{"formula": "C10H10Cl2Cr2N2O6", "sg": "P21/c", "xc": "DFT-HSE06", "calculated band gap [eV]": 3.89}
{"formula": "Nb3P", "sg": "I-4", "xc": "DFT-r2SCAN", "elastic tensor component C16 [GPa]": 8.0}
{"formula": "Ca3Ce2TiAs6", "sg": "C2/m", "xc": "r²SCAN + SOC", "magnitude of the valence-band spin splitting [meV]": 0.00, "spin-splitting parameter α of the valence band [eV Å]": 0.00, "energy separation of the spin-split conduction bands [meV]": 0.00, "spin-splitting coefficient α for conduction electrons [eV Å]": 0.00}
{"formula": "Cs3In3O16P4", "sg": "C2/c", "xc": "DFT-r2SCAN", "number of electrons in occupied 5p states per Cs atom": 5.9, "normalized first moment of the occupied Cs 5p projected density of states about the VBM [eV]": -6.18, "number of electrons in occupied 5s states per In atom": 0.5, "normalized first moment of the occupied In 5s projected density of states about the VBM [eV]": -6.14, "number of electrons in occupied 5p states per In atom": 0.8, "normalized first moment of the occupied In 5p projected density of states about the VBM [eV]": -4.62}
{"formula": "AgCl8Na6", "sg": "Fm-3m", "xc": "DFT-r2SCAN", "average volume per atom [Å³/atom]": 23.2}
{"formula": "NbNi4As2", "sg": "P42/mnm", "xc": "DFT-r2SCAN", "average interband dielectric loss factor ε″ over the 800–2500 nm band": 43}
{"formula": "Ca2Zn3Ga", "sg": "Cm", "xc": "DFT-r2SCAN", "plasma frequency ω_p [eV]": 4.17, "root-mean-square Fermi velocity [×10⁵ m/s]": 6.16, "resistivity–mean free path product (ρλ) [×10⁻¹⁶ Ω m²]": 19.2, "minimum plasma frequency [eV]": 3.12, "plasma frequency along the direction where it is highest [eV]": 4.80, "ρλ product along the best axis [×10⁻¹⁶ Ω m²]": 14.6}
{"formula": "AlCm3S6", "sg": "Cmc21", "xc": "DFT-r2SCAN", "formation energy [eV/atom]": -2.03}
{"formula": "Mg2NSn", "sg": "R-3m", "xc": "DFT-r2SCAN", "density of states at the Fermi level with spin-orbit coupling [per eV per atom]": 0.25}
{"formula": "C12H18N8O6", "sg": "P-1", "xc": "r²SCAN+rVV10", "electron effective mass m_e* at 4° from a [m₀]": 3.2, "electron effective mass at 11° from [111] [m₀]": 23, "electron effective mass at 20° from [01−1] [m₀]": 33}
{"formula": "GePdSn", "sg": "F-43m", "xc": "DFT-r2SCAN", "remark": "metallic, and in good metals electrons carry most of the heat", "B/G": 5.97, "longitudinal elastic wave velocity (v_l) [km/s]": 3.89, "transverse speed of sound [km/s]": 1.44, "average speed of sound [km/s]": 1.64, "Debye characteristic temperature [K]": 178, "minimum lattice thermal conductivity κ_min [W m-1 K-1]": 0.50}
{"formula": "BiIrO6Ra2", "sg": "Fm-3m", "xc": "DFT-r2SCAN", "⟨q_Bader⟩(Ra) [e]": 1.62, "⟨q_Bader⟩(Bi) [e]": 1.99, "⟨q_Bader⟩(Ir) [e]": 1.99, "⟨q_Bader⟩(O) [e]": -1.20}
{"formula": "BaNdNpO6", "sg": "P-31c", "xc": "DFT-r2SCAN", "shortest Np–O distance [angstrom]": 2.02, "shortest Nd–O distance [angstrom]": 2.37, "shortest Ba–O distance [angstrom]": 2.73}
{"formula": "Ga2Pt9Ti", "sg": "P4/mmm", "xc": "DFT-r2SCAN", "ε″ (interband, 0.5 eV)": 20, "ε″ (interband, 0.75 eV)": 25, "ε″ (interband, 1 eV)": 34, "ε″ (interband, 1.25 eV)": 38, "ε″ (interband, 1.5 eV)": 33, "ε″ (interband, 2 eV)": 39}
{"formula": "ordered K0.4Na0.6At", "sg": "C2/m", "xc": "r²SCAN+rVV10", "energy above the ground-state hull [meV per atom]": 32, "calculated density [g/cm³]": 4.86, "formation energy per atom including spin-orbit coupling [eV/atom]": -1.208}
{"formula": "CeLaO6Ti2", "sg": "Pmn21", "xc": "DFT-HSE06", "calculated minimum vertical gap between the valence and conduction bands [eV]": 1.60}